DFT results

- ZrGeSiO₆ [P2]: MACE-MPA-0 (machine-learned potential) E_form -2.6 eV per atom